r2SCAN meta-GGA gives strontium titanium oxide [R-3] (biaxially strained by +3% in the (10-10) plane, cell otherwise fixed) an E_strain of 19.79 meV atom⁻¹ and an avg. in-plane stress (+ = tension) of 7.449 GPa.
PET-OMat-S (machine-learned potential) gives WC-type niobium mononitride [P-6m2] (biaxially strained by -3% in the (10-10) plane, cell otherwise fixed) an E_strain of 55.00 meV atom⁻¹ and an avg. in-plane stress (+ = tension) of -28.36 GPa.
SevenNet-0 (machine-learned potential) predicts that niobium subcarbide [P-3m1] ((10-10) plane strained biaxially by +1.6%) has an E_strain of 6.794 meV atom⁻¹ and an avg. in-plane stress (+ = tension) of 4.618 GPa.
SG4 predicts that Au₂Ca₂AsP [P3m1] (sheared by +1.8% between the [0001] and [11-20] axes) has an E_strain of 0.642 meV atom⁻¹ and a shear component of the stress tensor of 0.544 GPa.
DFT (PBEsol) predicts that InSc₂YN₄ [Pmm2] ((010) plane strained biaxially by +2%) has an E_strain of 10.30 meV atom⁻¹ and an avg. in-plane stress (+ = tension) of 6.500 GPa.
SevenNet-l3i5 (machine-learned potential) gives ZrGeSb [P4/nmm] (+2% uniaxial deformation along [001]) an E_strain of 3.521 meV atom⁻¹ and a stress along the uniaxial loading direction (positive for tension) of 2.590 GPa.
PET-OMat-S (machine-learned potential) gives Zn₂Cd₃Te₅ [R3m] (+3% uniaxial deformation along [11-20]) an E_strain of 3.793 meV atom⁻¹ and a stress along the uniaxial loading direction (positive for tension) of 1.203 GPa.
GFN1-xTB (tight binding) gives 27R-silicon carbide (+1% uniaxial deformation along [0001]) an E_strain of 1.481 meV atom⁻¹ and a stress along the uniaxial loading direction (positive for tension) of 4.189 GPa.